| formula | case | functional | remark | bond length d(C-H) [Å] | bond length d(C-N) [Å] | interatomic distance between bonded C atoms [Å] | height along the surface normal, measured from the adsorbate-free slab's topmost heavy atom [Å] |
|---|---|---|---|---|---|---|---|
| dried a-SiO2 with strained, exposed Si atoms and 1.4 free OH groups per nm² | C atom (bonded to 2 H, N and C) of intact adsorbed BuNH2, θ = 0.69 nm⁻² | r2SCAN+rVV10 | one small patch, and a learned potential made the glass; the surface is metastable, as it has a lower form | 1.09 | 1.50 | 1.52 | 0.7 |